{"compound": "MgRh3H4", "space_group": "Pm-3m", "system": "(221) surface", "method": "r²SCAN+rVV10", "surface formation energy [J m-2]": 1.5}